Computed values

Zn$_{3}$(PO$_{4}$)$_{2}$ [P-1, triclinic] by r2SCAN -> energy offset between the first and second valence bands 0.35 eV
TlBiMnBr$_{6}$ [P-31c, trigonal] by HSE06 -> size of the largest magnetic moment inside any manganese atomic sphere 4.57 Bohr magnetons
PtAu$_{2}$Bi$_{6}$ [P-31m, trigonal] by r2SCAN+rVV10 -> plasma frequency 4.47 eV, Fermi-surface rms average of v$_{F}$ 7.05 ×10⁵ m/s, product of electrical resistivity ρ and carrier mean free path λ 18.8 ×10⁻¹⁶ Ω m², ω$_{p}$,min 4.22 eV, largest principal plasma frequency 4.59 eV, resistivity–mean free path product along the best axis 18.6 ×10⁻¹⁶ Ω m²
Ca$_{2}$Co$_{2}$Si$_{2}$C [C2/m, monoclinic] by r2SCAN -> G 64.6 GPa, Young's modulus (Y) 157 GPa, Poisson's ratio ν 0.22, density 4.04 g/cm³, bulk modulus 91.6 GPa, universal anisotropy index (5G_V/G$_{R}$ + K$_{V}$/K$_{R}$ − 6) 0.34
RaEu$_{2}$F$_{8}$ [C2/m, monoclinic] by r2SCAN -> magnetic moment 0.00 μ_B/atom
Pr$_{2}$O$_{2}$S [P-3m1, trigonal] by r2SCAN -> K/G 1.94, longitudinal sound velocity 5.62 km/s, transverse elastic wave velocity v$_{t}$ 3.11 km/s, Debye-averaged speed of sound 3.46 km/s, T$_{D}$ 385 K, theoretical minimum κ$_{L}$ 0.92 W/m·K
ErS2 [P21/c] by r2SCAN -> second-order elastic constant C$_{11}$ 190 GPa, second-order elastic constant C$_{12}$ 60.9 GPa, second-order elastic constant C$_{13}$ 46.9 GPa, second-order elastic constant C$_{22}$ 147 GPa, second-order elastic constant C$_{23}$ 58.3 GPa, second-order elastic constant C$_{33}$ 147 GPa
Sc$_{2}$IrO$_{6}$ [P4$_{2}$/mnm, tetragonal] by r2SCAN -> Sc-site V$_{zz}$ 1.75 ×10²¹ V/m², EFG asymmetry (Sc) 0.42, modulus of the scandium nuclear quadrupole coupling e²Qq/h 9.32 MHz, highest nuclear quadrupole resonance frequency of scandium 1.96 MHz
Sc$_{6}$SnSb$_{2}$Se$_{3}$ [C2/m, monoclinic] by r2SCAN -> reflectivity (450 nm) 37 %, reflectivity (550 nm) 39 %, reflectivity (633 nm) 41 %, reflectivity (650 nm) 41 %
Li$_{2}$PbPuSe$_{4}$ [P2/m, monoclinic] by r2SCAN shifted to the HSE06 gap -> calculated absorption edge offset above E$_{g}$ 0.18 eV, E$_{onset}$ (direct absorption, α = 10/μm) 1.56 eV, α$_{dir}$(589 nm) 11 per μm, ideal solar cell efficiency for a 0.5 μm thick absorber with direct absorption only 6.4 %
KAsBr$_{3}$ [C2/m, monoclinic] by HSE06 -> calculated bandgap 3.30 eV
CsPa$_{2}$Cl$_{8}$ [P-1, triclinic] by r2SCAN+rVV10 -> Pa magnetic moment 1.27 Bohr magnetons
SrNiF$_{5}$ [P2$_{1}$/c, monoclinic] by r2SCAN+U -> Ni–F nearest-neighbor distance 1.78 angstrom, Sr–F nearest-neighbor distance 2.50 angstrom
Y$_{4}$As$_{2}$PS [P2/m, monoclinic] by r2SCAN -> imaginary part of the interband dielectric function at 3 eV 8.0, imaginary part of the interband dielectric function at 5 eV 8.5
Mg2SnBi [P1] by r2SCAN+rVV10 -> total solar absorptance of an opaque surface 48 %, luminous transmittance of a 10 nm thick film 20 %, width of the hyperbolic frequency range 0.00 eV, average imaginary part of the interband relative permittivity (800–2500 nm) 15
Cs$_{3}$Sr$_{2}$CaF$_{9}$ [P-3m1, trigonal] by r2SCAN -> modulus of the calcium nuclear quadrupole coupling e²Qq/h 0.192 MHz, highest nuclear quadrupole resonance frequency of calcium 0.041 MHz